Within r2SCAN+rVV10//rev-vdW-DF2, CHCHC adsorbed on Si-terminated IrSi(011) (axes b < a < c) (remark: the same calculation in rev-vdW-DF2 missed its lab check) is found to have a formation energy (against CH4(g) and H2(g)) of 4.24 eV.
Within RPBE//rev-vdW-DF2, cyclo[C(CH$_{2}$CH$_{3}$)CH$_{2}$CH$_{2}$CHCH](ads) on RuAl(100), Al-terminated (remark: the same calculation in rev-vdW-DF2 missed its lab check) is found to have a formation energy (against CH4(g) and H2(g)) of 7.20 eV.